gas-phase dissociative ionization e⁻ + NiF(dmamp) → NiF + dmamp⁺ (rearranged) + 2 e⁻, dmamp: 1-dimethylamino-2-methyl-2-propoxo by B2GP-PLYP-D3(BJ)//ωB97X-D3(BJ) (remark: not checked against measurements) → thermochemical onset at 0 K 8.93 eV